Computed values

According to PBE, HfNbO₈Ti₂ in #65 has a magnetization M of 0.07 Bohr magnetons per atom.
According to PBEsol, HfCo6Ge4Si2 in P-6m2 has a N(E) within ~0.4 eV of EF of 0.674 states/eV per atom.